First-principles data

| formula | symmetry | system | method | remark | result |
|---|---|---|---|---|---|
| BaZn2O3 | Immm | - | GGA-PBEsol | - | directionally averaged hole effective mass (harmonic mean) 0.903 m0; G_Hill 54.12 GPa; Hill-averaged Young's modulus 142.1 GPa; Hill-averaged Poisson ratio 0.312; longitudinal wave velocity of the polycrystalline aggregate 5.455 km s⁻¹ |
| YHfNO2 | I212121 | at 20 GPa | TASK | - | directionally averaged hole effective mass (harmonic mean) 1.011 m0 |
| HfTi7O16 | P1 | uniaxial [001] strain of -2% | r²SCAN | - | directionally averaged hole effective mass (harmonic mean) 1.633 m0; energy relative to the unstrained structure 2.491 meV/atom; axial stress under uniaxial loading (tensile positive) -3.376 GPa |
| Ga6AlPSb6 | Imm2 | (001)-plane biaxial strain: -3% | r²SCAN | - | directionally averaged hole effective mass (harmonic mean) 0.175 m0; energy relative to the unstrained structure 16.20 meV/atom; mean biaxial stress (tension positive) -3.286 GPa |
| GeBi2Te4 | R-3m | uniaxial [11-20] strain of -3.6% | mBJ | - | directionally averaged hole effective mass (harmonic mean) 0.208 m0 |
| MgCd3Hf4N8 | C2 | in the MgZn3Hf4N8 lattice | GGA-PBEsol | doubtful | directionally averaged hole effective mass (harmonic mean) 1.399 m0 |
| carbon dioxide | P42/mnm | at a pressure of 3 GPa | MVS | doubtful | directionally averaged hole effective mass (harmonic mean) 2.429 m0 |
| Mg3Cd2Zn3O8 | Cm | - | DFT-LDA | - | directionally averaged hole effective mass (harmonic mean) 0.701 m0 |
| Sr2LaTaO6 | R-3 | - | GGA-PBEsol | doubtful | directionally averaged hole effective mass (harmonic mean) 3.011 m0 |
| Au2GeSe3 | Cmc21 | -0.75% biaxial strain in the (100) plane | rev-vdW-DF2 | - | directionally averaged hole effective mass (harmonic mean) 0.768 m0; energy relative to the unstrained structure 0.397 meV/atom; mean biaxial stress (tension positive) -0.304 GPa |
| pyrite platinum pernitride | - | (001)-plane biaxial strain: +0.8% | r²SCAN | doubtful | directionally averaged hole effective mass (harmonic mean) 0.247 m0 |
| Sr2As2O2Se3 | C2/m | - | r²SCAN | - | directionally averaged hole effective mass (harmonic mean) 0.298 m0 |